Calculated properties

crystal & symmetry & functional & enthalpy of formation [eV/atom] \\
\hline
monoclinic PuHg3Te2F6 & C2/m & r2SCAN+rVV10 & -2.16 \\
orthorhombic AuK5O2I2 & Pbam & r2SCAN+rVV10 & -1.42 \\
monoclinic Ag2Ba3N & C2/c & r²SCAN & -0.34 \\
rhombohedral In2ScCsI6 & R3 & r2SCAN+rVV10 & -1.07 \\